DFT results

compound & space group & case & method & remark & isotropic component of the germanium-73 hyperfine tensor [MHz] & anisotropic ⁷³Ge hyperfine coupling constant b (A∥ = a + 2b) [MHz] \\
\hline
diamond-cubic Ge & Fd-3m & Ga on Ge's site next to a vacancy of Ge, at the measured lattice, charge 0, spin 1/2, about Cs symmetry, nucleus: Ge with 4 Ge at 2.45 to 2.47 Å, 4.15 Å from the atom with the most spin & PBEsol on HSE06 geometries & sensitive to the k-mesh; rough, as it's sensitive to the k-mesh; the isotropic part lacks core polarization & -12.2 & -1.25 \\
cubic Y2O3 & - & complex of substitutional germanium on the yttrium site and substitutional germanium on the yttrium site, charge -1, spin 1/2, on the Y site with 6 O at a mean 2.28 Å and the Y site with 6 O at a mean 2.28 Å, about C1 symmetry, nucleus: Ge with 3 O at 1.78 to 1.87 Å, part of the defect and with the most spin & HSE06 hybrid DFT & this charge is never the stable one; the isotropic part lacks core polarization & -789 & -18.9 \\
α-quartz GeO2 & - & complex of substitutional fluorine on the oxygen site and substitutional yttrium on the germanium site, charge +1, spin 1/2, about C1 symmetry, nucleus: Ge with 4 O at 1.73 to 1.74 Å, 3.6 Å from the atom with the most spin & PBEsol on HSE06 geometries & the isotropic part lacks core polarization & 1.08 & -0.07 \\
hexagonal La2O3 & P-3m1, no. 164 & complex of substitutional germanium on the lanthanum site and substitutional germanium on the lanthanum site, charge +1, spin 1/2, about C1 symmetry, nucleus: Ge with 3 O at 1.80 to 1.87 Å, part of the defect and with the most spin & r²SCAN on HSE06 geometries & this charge is never the stable one; the isotropic part lacks core polarization & -602 & -18.5 \\
zinc-blende SiGe & - & substitutional palladium on the silicon site, an ordered alloy, charge -1, spin 1/2, about C1 symmetry, nucleus: Ge with 3 Si at 2.36 to 2.40 Å and 1 Pd at 2.39 Å, 2.39 Å from the atom with the most spin & DD-PBE0 on HSE06 geometries & not the lowest state that a search found; the ground state is unsure; sensitive to the k-mesh; rough, as it's sensitive to the k-mesh; the isotropic part lacks core polarization & -23.3 & -4.29 \\
α-Al2O3 & R-3c, no. 167 & complex of substitutional germanium on the aluminum site and substitutional magnesium on the aluminum site, charge +1, spin 1/2, about C1 symmetry, nucleus: Ge with 6 O at 1.86 to 1.95 Å, part of the defect, 4.0 Å from the atom with the most spin & DD-PBE0 on HSE06 geometries & HSE06, which gave the structure, may spread the hole too far; the isotropic part lacks core polarization & 0.01 & -0.04 \\
4H-SiC & P63mc, no. 186 & complex of substitutional fluorine on the carbon site and substitutional germanium on the silicon site, 4H polytype, charge 0, spin 1/2, on the hexagonal site of Si and the quasi-cubic site of C, about C1 symmetry, nucleus: Ge with 3 C at 1.95 to 2.06 Å, part of the defect, 3.53 Å from the atom with the most spin & PBEsol on HSE06 geometries & rough, as it's sensitive to the k-mesh; the isotropic part lacks core polarization & -6.79 & -0.42 \\